Computed values

1. gas-phase dissociative electron attachment e⁻ + PhNHMe → C6H6N (SMILES [NH]c1ccccc1) + CH3⁻, parent molecule: N-methylaniline: PBE0-D3(BJ)//ωB97X-D3(BJ) (remark: not checked against measurements) thermochemical threshold energy at 0 K 3.12 eV
2. gas-phase dissociation InF3(PMe3) → InF2(PMe3) + F: ωB97M-V//ωB97X-D3(BJ) (remark: not checked against measurements) bond dissociation energy at 0 K 4.84 eV
3. 2H-MoTe2 [P6_3/mmc], P at an interstitial site: DD-RSH-CAM (remark: a lower state may be missing; not converged with the cell's size; this method missed its lab check on levels) zero phonon line (hole capture at charge 0) 0.92 eV, relaxation energy (hole capture at charge 0) 0.11 eV, mean phonon energy (hole capture at charge 0) 24 meV, lower bound on the Huang Rhys factor (hole capture at charge 0) 4.5, classical barrier to nonradiative capture (hole capture at charge 0) 1.54 eV, emission peak if radiative (hole capture at charge 0) 0.81 eV
4. non-crystalline SiO2 with 1 mol of OH per 6 mol of Si (simulation cell Si36O75H6), reaction Si-OH + H2O → Si-OH + H2O of one molecule with one Si-OH bond, at one 1.62 Å bond picked for a low product, with the attacked Si bonded to 4 O, and the leaving O to 1 H and 1 Si at an angle of 116° to the bond, with the molecule beside it, before it reacts: r²SCAN+rVV10 (remark: the glass is a bond-switching model) distance from the attacked Si to the leaving O 1.67 Å, distance from the attacked Si to the molecule's O 1.95 Å, distance from the molecule's O to the transferred H 0.98 Å, distance from the leaving O to the transferred H 2.60 Å